Calculated properties

1. Ni5S5O3 (Cm, monoclinic): r2SCAN (remark: doubtful: the cell and its end members may not have kept one structure) mixing enthalpy with respect to C2/m Ni5O8 and C2/m Ni5S8 124.7 meV per atom